{"formula": "BaMo2As2", "sg": "I4/mmm", "xc": "r2SCAN meta-GGA", "formation enthalpy [eV atom⁻¹]": -0.62}
{"formula": "TaCoNi2", "sg": "Ama2", "xc": "r2SCAN meta-GGA", "formation enthalpy [eV atom⁻¹]": -0.27}